Simulation summary

crystal; symmetry; case; theory; remark; result
CoPtCu2; I4/mmm; -; r2SCAN; -; average volume per atom 12.6 Å³ per atom
La2AuGe(110); No. 123; 5.1 Å thick film; MACE-MPA-0 (machine-learned potential); -; surface energy per unit area 0.63 J/m2
Pt3Cu4; I4/mmm; (101) surface, 8.2 Å film; HSE06; -; vacuum work function 4.87 eV
CsK4H5; C2/m; -; HSEsol; -; calculated smallest valence-to-conduction band gap at the same k-point 3.834 eV
In3Ga5P8; Cm; Ge substituting for Ga (site 2 of 5), 1 in 15; r2SCAN; -; "a 6.912 angstrom; length of lattice vector b 3.990 angstrom; length of lattice vector c 26.10 angstrom; average nearest-neighbor distance at the 4-coordinate dopant site 2.427 angstrom; ΔV_atom/V_atom 0.614 %"
ZrNiGe; No. 129; bismuth on the germanium site (BiGe), sublattice concentration 1/8; SevenNet-l3i5 (machine-learned potential); -; energy of substitution 1.88 eV
RuAgO4(010); No. 2; 4.8 Å thick film; r2SCAN+D3(BJ)-ATM; -; DOS within ~0.2 eV of E_F 0.214 states/eV per atom
Zr4Sb2AsP; No. 164; neutral arsenic-site vacancy (VAs), simulation box of 32 atoms; r2SCAN; -; DOS within ~0.4 eV of E_F 0.455 states/eV per atom
CaLaAuSn; No. 216; lead on the tin site (PbSn), sublattice concentration 1/8; r2SCAN+rVV10; -; energy of substitution 0.17 eV
AgZnInSe3(010); No. 8; 6.2 Å thick film; r2SCAN+D3(BJ)-ATM; doubtful: it includes the strain energy of another functional's geometry; surface energy per unit area 0.48 J/m2
BaTlAs(11-20); No. 156; 11.5 Å thick film; HISS+SOC; -; calculated VBM–CBM gap 0.95 eV
V5Pd7; C2/m; neutral V vacancy (next to 8 Pd and 4 V), 36-atom cell; r2SCAN; doubtful; "DOS within ~0.4 eV of E_F 0.860 states/eV per atom; spin polarisation of the electronic states near the Fermi level 6.12 %; total spin moment per cell 9.164 μB; highest spin moment of any atom 1.850 μB"